DFT results

At the RPBE//rev-vdW-DF2 level, *NH₃ + *Cl → *NH₂ + *HCl on the mixed Co/Si-terminated CoSi₂(110) surface (remark: not checked against measurements) shows a surface reaction energy ΔE, each adsorbate in its own cell of 0.85 eV.
At the r2SCAN+rVV10 level, the etch step HBr(g) → Br (on 1 Mg) + H (on 1 O) (HBr splitting its H-Br bond, starting over Mg and O) on clean MgO(100) slab (1.41 nm² cell) (remark: not checked against measurements) shows a reaction energy relative to the separated reactants of -1.51 eV.